DFT results

TiWRu2 [P4/mmm, no. 123] by MACE-MPA-0 (machine-learned potential) → lowest Γ-point phonon frequency excluding acoustic modes (imaginary reported as negative) 98.92 cm^-1
Rb2PtC2 [P-3m1], on the lattice of K2PtC2 by DFT (PBEsol) → lowest Γ-point phonon frequency excluding acoustic modes (imaginary reported as negative) 45.17 cm^-1
TiBiFe2O6 [R3, no. 146] by MACE-MPA-0 (machine-learned potential) (remark: not the ground state) → lowest Γ-point phonon frequency excluding acoustic modes (imaginary reported as negative) 103.6 cm^-1
Ti3Co3GeSi2 [P-62m] by SevenNet-l3i5 (machine-learned potential) → lowest Γ-point phonon frequency excluding acoustic modes (imaginary reported as negative) 105.6 cm^-1
fluorite-type SrF2 by DFT (PBEsol) → lowest Γ-point phonon frequency excluding acoustic modes (imaginary reported as negative) 216.7 cm^-1, average ε_∞ 2.280, n_∞ (orientational average) 1.510, optical anisotropy Δn (n_e − n_o) 0.000; vs measured: electronic permittivity = 2.08 (square of refractive index, labelled sodium D line), refractive index = 1.44
Sc4YN5 [C2/m, no. 12] by PET-MAD-S 1.6+D3(BJ) (machine-learned potential) → lowest Γ-point phonon frequency excluding acoustic modes (imaginary reported as negative) 178.9 cm^-1
PbGeF8 [C2/m, no. 12] by PET-MAD-S 1.6+D3(BJ) (machine-learned potential) → lowest Γ-point phonon frequency excluding acoustic modes (imaginary reported as negative) -263.2 cm^-1
SnCo3O4 [P3m1, no. 156] by PET-OMat-S (machine-learned potential) → lowest Γ-point phonon frequency excluding acoustic modes (imaginary reported as negative) -71.72 cm^-1
B2Al3AsSb4 [Imm2, no. 44] by MACE-MPA-0 (machine-learned potential) → lowest Γ-point phonon frequency excluding acoustic modes (imaginary reported as negative) 45.97 cm^-1
Sb2Se2Te [R-3m, no. 166], -1% biaxial strain in the (0001) plane by PBE+D3(BJ) → lowest Γ-point phonon frequency excluding acoustic modes (imaginary reported as negative) 58.35 cm^-1
In8Te2Se3S3 [Cm, no. 8] by PET-OMat-S+D3(BJ) (machine-learned potential) → lowest Γ-point phonon frequency excluding acoustic modes (imaginary reported as negative) 26.60 cm^-1
Sb2SeTe2, sheet by r2SCAN meta-GGA → lowest Γ-point phonon frequency excluding acoustic modes (imaginary reported as negative) 44.73 cm^-1
InBNP [P3m1, no. 156], at 12 GPa by DFT (PBEsol) → lowest Γ-point phonon frequency excluding acoustic modes (imaginary reported as negative) 116.6 cm^-1
GeS [R3m, no. 160] by r2SCAN+rVV10 → lowest Γ-point phonon frequency excluding acoustic modes (imaginary reported as negative) 142.8 cm^-1
Cs3NbAl2C3 [P-62m, no. 189] by DFT (PBE) → lowest Γ-point phonon frequency excluding acoustic modes (imaginary reported as negative) -44.93 cm^-1
Hf2ZrS6 [C2/m, no. 12], -4.5% biaxial strain in the (001) plane by r2SCAN+D3(BJ)-ATM → lowest Γ-point phonon frequency excluding acoustic modes (imaginary reported as negative) 53.64 cm^-1
ordered ZnS0.5Te0.5 [P3m1, no. 156] by DFT-LDA → lowest Γ-point phonon frequency excluding acoustic modes (imaginary reported as negative) 48.84 cm^-1
Al5NP3As [Cm] by PET-OMat-S (machine-learned potential) → lowest Γ-point phonon frequency excluding acoustic modes (imaginary reported as negative) 84.84 cm^-1
Ag3Zn [Pm-3m, no. 221] by WC → lowest Γ-point phonon frequency excluding acoustic modes (imaginary reported as negative) 115.1 cm^-1
Ge5Si [P3m1, no. 156], +2% biaxial strain in the (0001) plane by PET-MAD-S 1.6 (machine-learned potential) → lowest Γ-point phonon frequency excluding acoustic modes (imaginary reported as negative) 57.45 cm^-1
LaAl6 [Pm-3m, no. 221] by PET-MAD-S 1.6 (machine-learned potential) → lowest Γ-point phonon frequency excluding acoustic modes (imaginary reported as negative) -98.54 cm^-1
W3Mo3Co7 [R3m, no. 160] by EAM (force field) → lowest Γ-point phonon frequency excluding acoustic modes (imaginary reported as negative) 69.75 cm^-1
CsCdF3 [Pm-3m, no. 221], on the lattice of CsPbF3 by PET-OMat-S+D3(BJ) (machine-learned potential) → lowest Γ-point phonon frequency excluding acoustic modes (imaginary reported as negative) 39.84 cm^-1
trigonal Te [P3121], +2.4% uniaxial strain along [1-100] by DFT (PBEsol) → lowest Γ-point phonon frequency excluding acoustic modes (imaginary reported as negative) 79.50 cm^-1
VTiNbO6 [Cm, no. 8] by MACE-MPA-0 (machine-learned potential) → lowest Γ-point phonon frequency excluding acoustic modes (imaginary reported as negative) -74.91 cm^-1
CsCuMoS4 [F-43m, no. 216] by DFT (PBEsol) → lowest Γ-point phonon frequency excluding acoustic modes (imaginary reported as negative) -79.74 cm^-1
ordered CuTe0.5Se0.5 [P-6m2, no. 187], -3% biaxial strain in the (0001) plane, other dimensions held by DFT (PBE) → lowest Γ-point phonon frequency excluding acoustic modes (imaginary reported as negative) 101.4 cm^-1
Ti3Al [P6_3/mmc, no. 194] by DFT-LDA → lowest Γ-point phonon frequency excluding acoustic modes (imaginary reported as negative) 135.1 cm^-1
FeCoPd2B4 [Pm] by SevenNet-l3i5 (machine-learned potential) (remark: doubtful: it relaxed to a cell whose proportions differ from the given one's by over 8%) → lowest Γ-point phonon frequency excluding acoustic modes (imaginary reported as negative) 107.6 cm^-1
Li4MoFe3P4 [Amm2] by SevenNet-l3i5 (machine-learned potential) → lowest Γ-point phonon frequency excluding acoustic modes (imaginary reported as negative) 77.82 cm^-1
Al2Mo [Fm-3m] by EAM (force field) → lowest Γ-point phonon frequency excluding acoustic modes (imaginary reported as negative) 167.4 cm^-1
CoPtPdNi [Pmmm, no. 47] by EAM (force field) → lowest Γ-point phonon frequency excluding acoustic modes (imaginary reported as negative) 121.0 cm^-1